First-principles data

amorphous ternary oxide containing indium and gallium in a mole ratio of 1 to 1, In atom (bonded to 5 O; 2.87 Å from the defect) at interstitial H (charge +1; as a hydroxyl; nearest metals Ga at 2.4 Å, In at 2.6 Å, In at 2.6 Å, In at 2.9 Å and In at 3.2 Å) by r²SCAN (remark: not checked against measurements; a learned potential made the glass; without the cell's charged background, about 0.2 eV higher per unit of positive charge; with the core hole its sign may differ) => initial-state ΔBE(In 1s) vs. the In mean in the defect-free film -0.28 eV, initial-state ΔBE(In 1s) vs. the same atom without the defect 0.09 eV
amorphous InGaZnO_x (In/Ga/Zn molar ratio 2/1/2), O atom (neighbours Ga at 1.90 Å (which has 5 O), Ga at 1.92 Å (4 O), Zn at 2.11 Å (4 O), Zn at 2.22 Å (5 O); H at 2.15 Å; 2.15 Å from the defect) at interstitial H (charge 0; as H on metal; nearest metals Zn at 1.7 Å, Ga at 2.0 Å, In at 2.9 Å, In at 3.0 Å and Ga at 3.2 Å) by HSE06 on r²SCAN geometries (remark: a learned potential made the glass; the structure isn't a minimum in HSE06; this form is never the stable one in HSE06) => s-orbital spin population in the atom's PAW sphere 0.005 electrons, l = 1 projected spin population in the atom's PAW augmentation sphere 0.114 electrons
bare (0001)-oriented ruthenium surface, C atom (bonded to 2 H and 2 C; one of 2 alike) of intact adsorbed tricarbonyl(1,3-cyclohexadiene)ruthenium, coverage 0.99 per nm² by RPBE ΔSCF on r²SCAN+rVV10 geometries (remark: its lab check passed, but had no case like this; at best metastable, as a reacted form is lower; a charge-transfer final state, so the main line may lie higher) => BE(C 1s) relative to the Fermi edge with single-line experimental calibration 284.75 eV
Cu (#225), in tension along [111], other stresses relaxed by r²SCAN => ε_trans (⊥ load, ⊥ [1-10]) at ε_axial = +1% -0.3 %, ε_trans (⊥ load, ⊥ [1-10]) at ε_axial = +2.5% -0.6 %, ε_trans (⊥ load, ⊥ [1-10]) at ε_axial = +5% -1.1 %, ε_trans (⊥ load, ⊥ [1-10]) at ε_axial = +7.5% -1.5 %, ε_trans (⊥ load, ⊥ [1-10]) at ε_axial = +10% -1.8 %
gaseous SeH(OtBu), name: (tert-butoxo)hydridoselenium by ωB97M-V without VV10//ωB97X-D3(BJ) => dipole moment 1.56 D
CH3OH_ad → CH3O_ad + H_ad on TiSi2(021) (C49 phase, Si termination, axes b > c > a) by optB88-vdW//rev-vdW-DF2 (remark: the same calculation in rev-vdW-DF2 missed its lab check) => E_TS − E_IS, with the adsorbed reactant as initial state 0.38 eV, transition-state energy referenced to the vapor-phase reactant -0.13 eV
reaction RhO(EtCp)* → RhO* + (EtCp)* on Rh(211) by harmonic transition-state theory on rev-vdW-DF2 (remark: this method missed its lab check on barriers; a bond is so stretched that an adsorbate may be little more than its pieces; the saddle has no imaginary mode on a rigid slab; the barrier may be far too high, as the path may not begin at the reactant's lowest pose) => log10 k_fwd (s⁻¹) at 200 °C 9.7, log10 k_fwd (s⁻¹) at 300 °C 10.2, log10 k_fwd (s⁻¹) at 400 °C 10.6
SiHI2/MoSi2(110) (tetragonal phase, Mo/Si-terminated) by RPBE//rev-vdW-DF2 (remark: the same calculation in rev-vdW-DF2 missed its lab check; some starts fell apart, so it may be short-lived) => ΔE_form with HI, SiH4 and H2 gases as the energy reference -2.54 eV